First-principles data

CaPd₄ZnSb₂ (space group R3̄m) was studied in r2SCAN, where its 4d orbital population per Pd atom (occupied states) equals 9.5, its band center ε_4d − EF of occupied Pd states equals -3.13 eV, its 3d orbital population per Zn atom (occupied states) equals 10, its band center ε_3d − EF of occupied Zn states equals -7.46 eV, its 5s orbital population per Sb atom (occupied states) equals 1.6 and its band center ε_5s − EF of occupied Sb states equals -9.99 eV.